Calculated properties

1. bare W(110) versus methylated amorphous SiO2 (a model of SiOCH), with 2.8 Si-CH3 and 1.4 OH per nm², initial uptake of tetrakis(dimethylamido)hafnium after the inhibitor butanal (100 Pa; a layer with a one-molecule gap in each cell wherever it stays), precursor at 10 Pa: transition-state theory on rev-vdW-DF2//r²SCAN+rVV10 (no better than guessing on published processes) (remark: this method missed its lab check on sticking probabilities; first steps on ideal surfaces, not a film's selectivity; one patch of a glass that a learned potential made; the slab may have a lower form; this approach missed its lab check on selectivity; uptake on SiOCH may be too high; uptake on W(110) may be too high) log10 of the uptake rate ratio of W(110) to SiOCH at 150 °C -7.2, log10 of the uptake rate ratio of W(110) to SiOCH at 250 °C -7.9, log10 of the uptake rate ratio of W(110) to SiOCH at 350 °C -8.3